DFT results

amorphous In-Ga-Zn oxide (In:Ga:Zn = 3:1:1), O atom (bonded to 2 In, 1 Ga and 1 Zn; 2.73 Å from the defect) at an O vacancy holding one H (charge -1; as H on metal; the missing O was bonded to 2 In and 1 Zn; nearest metals In at 1.6 Å, In at 2.1 Å, In at 2.2 Å, Zn at 2.6 Å and Zn at 3.1 Å) by DFT-r2SCAN (remark: such values missed their lab check; a learned potential made the glass; it may ionize in a larger cell; metals trap two of the electrons, and in HSE06 such forms are almost never as stable as charge +1) -> ¹⁷O QCC (C_Q) -2.10 MHz, quadrupolar asymmetry 0.72
HBr adsorbate on the (101) surface of α-cristobalite SiO2 bearing 2.4 Me3SiO– and 2.4 OH groups per nm², coverage 0.61 per nm², intact by r2SCAN+rVV10 (remark: one of several forms of this termination) -> shortest hydrogen bond donated by the adsorbate's Br-H group, H···O distance 1.77 Å, maximum change in Br–H bond length upon adsorption 0.036 Å
hexagonal boron nitride, boron–nitrogen divacancy, at the measured lattice, charge 0, atom: B with 3 N at 1.45 to 1.54 Å, 2.1 Å from the defect by HSE06 ΔSCF on r2SCAN geometries (remark: such values missed their lab check, which had only other elements) -> B 1s core-level shift relative to the perfect crystal 0.94 eV
the gas-phase reaction Ga(Me-amd)3 → Ga(Me-amd)2 + Me-amd, Me-amd: N,N'-dimethylacetamidinato by ωB97M-V//PBE0-D3(BJ) (remark: not checked against measurements) -> ΔH_diss(298 K) of the bond 357.1 kJ/mol, ΔG_rxn at 298 K and 1 bar 298 kJ/mol, ΔG_rxn at 500 K and 1 bar 255 kJ/mol, ΔG_rxn at 700 K and 1 bar 211 kJ/mol
interstitial O near the interface of amorphous HfO2 on amorphous InGaZnO4, 3.9 Å into the amorphous HfO2 from interface 1, bonded to 3 Hf + 1 O at charge +2, bonded to 3 Hf at charge -2 by HISS (remark: one site in one model; not converged with the cell's size; the same calculation in HSE06 missed its lab check) -> disproportionation energy U_eff for 2 D^q → D^(q+1) + D^(q−1), q = +1 0.84 eV, disproportionation energy U_eff for 2 D^q → D^(q+1) + D^(q−1), q = 0 0.76 eV
4H-SiC(0001), with one H on each top Si atom, etch step (*C)2SiH2 + H(g) → (*C)SiH3 + *C• (H• breaking the Si-C back bond, from the Si side; once the site has reacted with 1 H2), 0.98 nm² cell by RPBE//r2SCAN+rVV10 (remark: not checked against measurements; on the hexagonally stacked one of this polytype's two terraces) -> E_ads = E(surface + reactant) − E(surface) − E(reactant) 0.08 eV
a-InGaZnO4 model prepared by cooling at 3 K/ps, O atom (bonded to 1 In, 1 Ga and 2 Zn; 3.25 Å from the defect) at an O vacancy (charge 0; the missing O was bonded to 2 Ga and 2 Zn; nearest metals Ga at 1.5 Å, Zn at 1.8 Å, Zn at 1.9 Å, Ga at 2.4 Å and Zn at 3.5 Å) by DFT-r2SCAN (remark: not checked against measurements; a learned potential made the glass; with the core hole its sign may differ) -> initial-state contribution to the O 1s binding energy shift from the average over O atoms in the defect-free film 0.11 eV, initial-state O 1s core-level binding energy shift relative to the same atom in the defect-free structure -0.05 eV
Mo-on-Mo(110) thermal ALD (Mo(C6H5CH3)2 → O3), doses: 10 Pa for 2 s then 100 Pa for 10 s, with 5 s purges by a mean-field microkinetic model on r2SCAN+rVV10//rev-vdW-DF2 (worse than guessing on published processes) (remark: this model missed its lab check; depends on steps whose barriers are unknown; the model has no sink for the precursor's carbon, so any that stays limits growth; saturation is unsure, as dense layers rebuild the surface; self-limited growth) -> net growth per cycle of molybdenum at a deposition temperature of 400 °C 1.1 atoms/nm²
SiF2CH3_ads → SiFCH3_ads + F_ads on silicon-terminated TaSi2(10-12) by optB88-vdW//rev-vdW-DF2 (remark: not checked against measurements) -> reaction energy relative to isolated adsorbed species, without coadsorbate interactions 0.34 eV
one-OH-one-H-per-dimer Si(100)-(2×1) with all OH on the same side of the row, etch step (*Si)2(*SiH)Si(OH) + HBr(g) → (*Si)2SiBr(OH) + *SiH2 (HBr breaking the Si-Si dimer bond), 1.18 nm² cell by ωB97M-V//r2SCAN+rVV10 with a CCSD(T) cluster correction (remark: not checked against measurements) -> E_ads of the reactant prior to reaction (more negative = stronger binding) -0.38 eV, reaction energy with the separated reactants as the zero of energy -1.09 eV
single Cu adatom on W(110) with Ti in a quarter of its top layer by r2SCAN+rVV10 (remark: the added element's arrangement is assumed) -> d_min(adatom–W) at the saddle point of the lowest-energy hopping path 2.44 Å, adatom height at the transition state of the easiest hop, relative to the clean surface's outermost atom 1.94 Å, Bader charge in the transition state (TS) of the easiest hop -0.29 e, magnitude of the Hirshfeld atomic spin population N↑ − N↓ of the adatom at the easiest hop's saddle point 0.00 μ_B
isolated neutral F–Cl diatomic system, lowest electronic state found, relative to the separate atoms by scalar-relativistic r2SCAN (remark: not checked against measurements) -> energy relative to the separated atoms at R = 0.1 Å 11319.8 eV, energy relative to the separated atoms at R = 0.125 Å 7948.3 eV, energy relative to the separated atoms at R = 0.15 Å 5868.6 eV, energy relative to the separated atoms at R = 0.2 Å 3477.2 eV, energy relative to the separated atoms at R = 0.25 Å 2191.4 eV, energy relative to the separated atoms at R = 0.3 Å 1450.3 eV